Formula	Case	Functional	Remark	E_des of the gaseous product [eV]
α-quartz SiO2(0001) surface with 9.7 F atoms/nm²	etch step (*O)SiF3 + ClF3(g) → *OClF2 + SiF4(g) (ClF3 breaking the last Si-O back bond; once the site has reacted with 1 HF), A_cell = 1.44 nm²	rev-vdW-DF2//r²SCAN+rVV10	not checked against measurements; a better way to the gas may need less	0.17